Simulation summary

With rev-vdW-DF2, we obtain for Ga2 In1 S4 in Pm a volume of 20.6 Å³ per atom.